Simulation summary

Crystal; Theory; Remark; Standard deviation over sites at the top of the valence band of the effective correlation energy U [eV]
self-trapped holes (a peroxide at charge +2) in amorphous Ga-Zn oxide (Ga:Zn = 5:1); HSE06 (relaxed in HSE06); "a learned potential made the glass; not checked against measurements, and a related check on crystals missed"; 0.52